Calculated properties

formula  space group  system  functional  density of states within about 0.2 eV of the Fermi level [states/eV per atom]
W2ZrN3  Immm, no. 71  same cell size and shape as ZrTi2N3  DFT-r2SCAN  0.519